HSE06 predicts that Mn substituting for Ga in gallium(III) nitride (GaN) (charge -1, spin 5/2, about C3v symmetry, nucleus: Ga with 4 N at 1.91 to 1.97 Å, 3.18 Å from the atom with the most spin, mean of 3 alike) has a CQ(⁶⁹Ga) of -12.5 MHz, an electric field gradient asymmetry parameter of 0.18, a local spin population from Voronoi analysis of 0.008 electrons, a s-orbital spin population in the atom's PAW sphere of 0.002 electrons, a p contribution to the site's PAW-sphere spin magnetisation of 0.003 electrons and a d-orbital spin population in the atom's PAW sphere of 0.002 electrons.

detailed balance with unit sticking on r2SCAN+rVV10//rev-vdW-DF2 predicts that CH4 adsorbed on Si-terminated IrSi(011) (axes b < a < c) (remark: the same calculation in rev-vdW-DF2 missed its lab check on binding energies) has a log10 k_des(200 °C) in s⁻¹ of 10.8, a log10 k_des(300 °C) in s⁻¹ of 11.0 and a log10 k_des(400 °C) in s⁻¹ of 11.0.

r2SCAN gives aluminum nitride (AlN) (P6₃mc) (hexagonal wurtzite, shear plane (0001), shear direction [11̄00], cell otherwise free to deform) a separation of the aluminum–nitrogen neighbours most extended by the load when sheared to 17.5% strain of 1.941 Å, a separation of the aluminum–nitrogen neighbours most extended by the load when sheared to 21% strain of 1.953 Å, a separation of the aluminum–nitrogen neighbours most extended by the load when sheared to 24.5% strain of 1.964 Å, a separation of the aluminum–nitrogen neighbours most extended by the load when sheared to 28% strain of 1.968 Å, a separation of the aluminum–nitrogen neighbours most extended by the load when sheared to 31.5% strain of 1.968 Å and a separation of the aluminum–nitrogen neighbours most extended by the load when sheared to 35% strain of 1.948 Å.

RPBE//rev-vdW-DF2 gives the surface reaction RuO(C₂H₅)F₃* + H* ⟶ RuOF₃* + C₂H₆* on the Ru(0001) slab (remark: this method puts whole depositions too far uphill) a ΔE_rxn (species adsorbed separately) of -0.40 eV.

HISS gives interstitial oxygen near the interface between amorphous Al₂O₃ and the underlying amorphous InGaZnO₄ (3.9 Å into the amorphous InGaZnO4 from interface 1, bonded to 1 Ga + 2 O at charge +2, bonded to 1 Ga + 2 In at charge -2) (remark: one site in one model; the same calculation in HSE06 missed its lab check) an effective correlation energy U_eff at charge state -1 of 0.26 eV.

ωB97M-V//r2SCAN+rVV10 predicts that the reaction O-H* + Ru(tmm)(CO)3 → O-Ru(CO)3(tmm·H)* (Ru(tmm)(CO)3 = tricarbonyl(trimethylenemethane)ruthenium) at a full inhibitor layer of 1,2,4-triazole (bound by triazole + OH* → C2H2N3* + H2O; 3.4 per nm²) on amorphous SiO₂ with 4.1 OH/nm² (surface cell area 1.45 nm²) (remark: not checked against measurements; one patch of a glass that a learned potential made; the slab has a lower form) has a ΔEr for forming the adsorbed products from the non-interacting reactants of 1.37 eV.

r2SCAN+rVV10 predicts that tetragonal (P42/nmc) Hf0.5Zr0.5O2 (stress-free, one quasi-random Hf16Zr16O64 cell) (remark: not checked against measurements) has an ε∞ (mean) of 4.94.

LAK on r2SCAN geometries gives a Ga atom (bonded to 4 O; 2.96 Å from the defect) at an O vacancy (charge 0; the missing O was bonded to 1 In and 2 Ga; nearest metals Ga at 1.9 Å, In at 2.2 Å, Ga at 3.0 Å, In at 3.0 Å and Zn at 3.5 Å) in amorphous InGaZnO4 (remark: such values missed their lab check; a learned potential made the glass; includes a lasting rearrangement of the glass) a gallium-71 quadrupolar coupling C_Q of -26.6 MHz.

PBEsol predicts that a single Al atom adsorbed on Ta(110) (remark: the same calculation in r2SCAN+rVV10 missed its lab check on barriers) has a hopping barrier along the easiest diffusion direction of 0.394 eV.

ωB97M-V//ωB97X-D3(BJ) predicts that gaseous ZnH(SMe) (name: hydrido(methanethiolato)zinc) has a contribution of sulfur 3p atomic orbitals to the molecular orbital that loses an electron on vertical ionization of 92 %, a contribution of hydrogen 1s atomic orbitals to the molecular orbital that loses an electron on vertical ionization of 5 % and an RMS radius of the vertically ionized orbital of 1.4 Å.

HSE06 on r2SCAN geometries gives a Zn atom (bonded to 4 O; 3.22 Å from the defect) at interstitial H (charge +1; as a hydroxyl; nearest metals Ga at 2.4 Å, Zn at 2.5 Å, Zn at 2.6 Å, Zn at 2.8 Å and Ga at 2.9 Å) in In-Ga-Zn oxide (amorphous, 1:1:2 metal atomic ratio) (remark: such values missed their lab check; a learned potential made the glass; the sign means little, as η is near 1) a zinc-67 quadrupolar coupling C_Q of -15.9 MHz.

DD-PBE0 predicts that fluorine substituting for oxygen in amorphous gallium zinc oxide with Ga:Zn = 5:1 (relative to half a molecule each of F₂ and O₂, electron chemical potential at the CBM, O site originally bonded to Ga at 1.83, 1.84 and 1.92 Å) (remark: a learned potential made the glass; not checked against measurements; one site in one model; the ion has left its site, so it's more like an interstitial near a neutral vacancy) has a defect formation energy, q = -1 of 0.04 eV.

ωB97M-V/SMD//B3LYP-D4 with 12 explicit outer waters plus a DLPNO-CCSD(T) correction found without them gives the aqueous equilibrium [HfCl(OH)(H2O)6]²⁺ + Cl⁻ + H⁺ ⇌ [HfCl2(H2O)5]²⁺ + 2 H2O (remark: not checked against measurements, and ωB97M-V/SMD's mean absolute error on binding constants is 1.8 log units) a log10 equilibrium constant (25 °C) of 1.3.

r2SCAN gives an In atom (bonded to 5 O and 1 H; to 6 O without the defect; 1.90 Å from the defect) at an O vacancy holding one H (charge -1; as H on metal; the missing O was bonded to 3 In and 1 Zn; nearest metals Zn at 1.8 Å, In at 1.8 Å, In at 2.2 Å, Zn at 2.9 Å and In at 3.2 Å) in amorphous In-Zn oxide (In:Zn = 2:1) (remark: such values missed their lab check, which had only other elements; a learned potential made the glass; it may ionize in a larger cell; metals trap two of the electrons, and in HSE06 such forms are almost never as stable as charge +1) a QCC C_Q for In-115 of 123 MHz and a quadrupolar asymmetry parameter ηQ of 0.55.

r2SCAN gives an O vacancy with added 2 H near the interface of amorphous Al2O3 on amorphous In3GaZn2O8 (0.4 Å into the amorphous Al2O3 from interface 1) (remark: one site in one model; a lower structure may be missing; the passivant doesn't stay bonded at the defect; not checked against measurements) a binding energy relative to 2 separated H interstitials 5.8 Å deep in amorphous Al₂O₃ (positive for binding), with the Fermi level at the a-In₃GaZn₂O₈ VBM of -0.16 eV, a H binding energy, positive when bound, referenced to 2 separate H_i 5.8 Å into a-Al₂O₃, EF at mid-gap of a-In₃GaZn₂O₈ of -0.16 eV and an interstitial-H binding energy (positive if bound) relative to 2 separate H_i 5.8 Å into amorphous Al₂O₃, Fermi energy at the a-In₃GaZn₂O₈ CBM of -0.16 eV.

r2SCAN ΔSCF on HSE06 geometries gives an In atom (bonded to 5 O at 1.98 to 2.24 Å; 0.2 Å into the amorphous SiO2 from the interface) in a stack of a-SiO₂-coated a-InGaZnO₄ (remark: atoms' shifts narrowly missed their lab check; one small model of the interface; includes this model's interface dipole) a ΔBE(In 3d) vs. the amorphous InGaZnO₄ interior mean of 0.31 eV.

PBEsol ΔSCF on r2SCAN+rVV10 geometries gives a C atom (in C6H15HfN2; bonded to 3 H and C; C-C 1.53 Å) of the adsorbed product of the step O-Hf(NEtMe)3* → O-Hf(NEtMe)(NMeCHMe)* + HNEtMe (earlier: Hf(NEtMe)4 binds at O-H and loses NEtMe as HNEtMe) on hydroxylated m-HfO₂(1̄11) slab with 2.3 singly coordinated and 2.3 bridge-bonded OH groups per nm² of surface (adsorption density 0.76 nm⁻²) (remark: not checked against measurements; the product may have lower forms) a BE(C 1s) − BE(C 1s of C bonded to 3 H and one C in Hf(NEtMe)4 gas) of 0.27 eV.

r2SCAN+rVV10 gives wurtzite-structure GaN containing 16.7 at.% calcium and 16.7 at.% zirconium relative to total cations (stress-free, Ga₃₂Ca₈Zr₈N₄₈ SQS supercell, one configuration) (remark: not checked against measurements) a c-axis longitudinal acoustic velocity with piezoelectric stiffening of 6.63 km s⁻¹.

ωB97M-V//ωB97X-D3(BJ) gives the gas-phase dissociation AlMe(PH3) → AlMe + PH3 (remark: not checked against measurements) a bond strength (BDE, 0 K) of 0.09 eV.

rev-vdW-DF2//r2SCAN+rVV10 predicts that MgCp2 adsorbed on β-Si3N4(0001) with 6.0 OH and 6.0 NH per nm² (0.67 intact molecules per nm²) (remark: not checked against measurements; the surface is metastable, as it has a lower form) has an E_slab+ads − E_slab − E_ads,free of -0.45 eV.

rev-vdW-DF2 gives SiIN(CH3)2 adsorbed on Si-terminated ZrSi2(021) (axes c < a < b) a shortest bond from adsorbate Si to surface Si of 2.39 Å, a shortest Si-Zr distance (adsorbate Si, surface Zr) of 3.30 Å, a carbon–nitrogen bond length in the adsorbate of 1.46 Å, a nitrogen–silicon bond length in the adsorbate of 1.72 Å and a silicon–iodine bond length in the adsorbate of 2.60 Å.

CCSD(T)//ωB97X-D3(BJ) predicts that the gas-phase ion-pair formation e⁻ + SiH2Ph → SiH2⁻ + Ph⁺ + e⁻ (remark: not checked against measurements) has a thermodynamic threshold (T = 0 K) of 10.41 eV.

r2SCAN gives a H interstitial paired with Mg substituting for Hf in HZO (HfZrO₄) (Pc) (polar orthorhombic phase, Hf and Zr in alternate (001) planes, charge -1, C1 symmetry, atom: the defect's H, with 1 O and 1 Zr as neighbours) an ωE (stiffest axis, all other atoms clamped) of 3536 cm-1, a ν̃_E (intermediate-stiffness axis, all other atoms fixed) of 870 cm-1 and a lowest principal Einstein frequency of the atom with the rest of the lattice held fixed of 667 cm-1.

ωB97M-V//ωB97X-D3(BJ) predicts that the gas-phase dissociation SnCl4(PMe3)⁺ (in loosely held pieces) → SnCl4⁺ + PMe3 (remark: not checked against measurements) has a dissociation energy (T = 0 K) of 3.86 eV.